Task: estimate the DFT (r2SCAN) result for Eu_Y in GdFeO3-type YTiO3 (site fraction 1/8).
Answer: density of states within about 0.4 eV of the Fermi level 0.295 states/eV per atom, spin polarisation near the Fermi level 97.63 %, net spin moment of the cell 14 μB and largest spin moment on one atom 6.590 μB

Q: What does rev-vdW-DF2 give for Tl_Al in AuAl in P-31m (site fraction 1/18)?
A: The density of states within about 0.4 eV of the Fermi level is 0.216 states/eV per atom.

Task: estimate the DFT-PBEsol result for P substituting for Te (site 2 of 3) in Sc3SiTe2 in C2/m (1 in 12).
Answer: density of states within about 0.4 eV of the Fermi level 0.361 states/eV per atom

Q: What does HSEsol give for Sn5Ge4Si3 in Cm?
A: The density of states within about 0.4 eV of the Fermi level is 0.074 states/eV per atom.

Q: What does HISS give for Hf_Ti in TiRhAs in Pnma (site fraction 1/8) (remark: doubtful: the average over energy may be far from the value at the Fermi level itself, and can even change the other way)?
A: The density of states within about 0.4 eV of the Fermi level is 0.185 states/eV per atom.

Task: estimate the hybrid DFT (HSE06) result for neutral H_i in SrIrSi in P4/nmm (supercell of 24 atoms).
Answer: density of states within about 0.4 eV of the Fermi level 0.360 states/eV per atom

Task: estimate the DFT-PBEsol result for P_Se (6-fold site) in Y4Se3O2 in C2/m (site fraction 1/9).
Answer: density of states within about 0.4 eV of the Fermi level 0.278 states/eV per atom

Q: What does DFT-PBEsol give for RuCo in P3m1?
A: The density of states within about 0.4 eV of the Fermi level is 1.112 states/eV per atom, the spin polarisation near the Fermi level is -6.40 % and the largest spin moment on one atom is 1.442 μB.